{"compound": "Sr4SbBr5", "space_group": "C2/m", "method": "r2SCAN", "volume [Å³/atom]": 39}
{"compound": "Zn5MgS4Se2", "space_group": "P3m1", "method": "PBEsol", "volume [Å³/atom]": 21}
{"compound": "RuCu2Al2", "space_group": "P3m1", "method": "HSE06", "density of states within about 0.2 eV of the Fermi level [states/eV per atom]": 0.360}
{"compound": "Zr3RhGa3Ge2", "space_group": "P-62m", "method": "PET-MAD-S 1.6 (machine-learned potential)", "volume [Å³/atom]": 17}